Simulation summary

Calculations on Co2Ni3 [#12] with HSE06 hybrid DFT (remark: doubtful: the cell isn't fully relaxed) yield a cell volume per atom of 12 Å^3/atom.
Calculations on dihafnium nitride (Hf2N) [#58] with BEEF-vdW yield an electronic density of states near the Fermi level (within about 0.2 eV) of 0.434 states/eV per atom.
Calculations on a neutral Mo antisite on the Nb site (Mo_Nb) in Nb2MoCu [#123] (32-atom supercell, elemental reference states) with PET-MAD-S 1.6 (machine-learned potential) yield a formation enthalpy of 0.5 eV.
Calculations on a (11-20)-oriented surface of SrMgAuAg [#160] (t_film = 11.7 Å) with HSE06 hybrid DFT yield an electronic density of states near the Fermi level (within about 0.2 eV) of 0.340 states/eV per atom.